Calculated properties

According to r2SCAN+rVV10, RbMo4O12 [C2/m] has a bulk modulus B_0 of 52 GPa.
At the DFT (PBE) level, VSiB [Cmcm] shows a bulk modulus B_0 of 223 GPa.
At the r2SCAN meta-GGA level, W2FeNiSi2 [Cmcm] (no spin) shows a bulk modulus B_0 of 298 GPa.
According to r2SCAN meta-GGA, WMoReB6 [P3m1] has a bulk modulus B_0 of 332 GPa.
According to r2SCAN meta-GGA, YAuSi [P-6m2] has a bulk modulus B_0 of 105 GPa.
According to r2SCAN meta-GGA, TaCo3 [R-3m] has a bulk modulus B_0 of 254 GPa.
At the r2SCAN meta-GGA level, U2Hf [P6/mmm] (no spin) shows a bulk modulus B_0 of 118 GPa.
According to r2SCAN meta-GGA, La2ZnSb4 [P-4m2] has a bulk modulus B_0 of 59 GPa.
According to r2SCAN meta-GGA, HfSiS [Pnma] has a bulk modulus B_0 of 122 GPa.
At the r2SCAN+rVV10 level, Cu3ICl2 [I-4m2] shows a bulk modulus B_0 of 54 GPa.
At the r2SCAN meta-GGA level, NiWN2 [P6_3/mmc] shows a bulk modulus B_0 of 300 GPa.
According to r2SCAN meta-GGA, Ti4NbS5 [P-6m2] has a bulk modulus B_0 of 157 GPa.
At the r2SCAN meta-GGA level, CaAu2 [Imma] shows a bulk modulus B_0 of 76 GPa.
At the r2SCAN meta-GGA level, VMo3 [P4/mmm] shows a bulk modulus B_0 of 257 GPa.
According to DFT (PBE), MnNiSi [P-62m] has a bulk modulus B_0 of 163 GPa.
According to r2SCAN meta-GGA, rock salt CdTe [Fm-3m] has a bulk modulus B_0 of 54 GPa. In the lab, it shows a bulk modulus of 68.7 GPa (6-coordinate, high-pressure phase).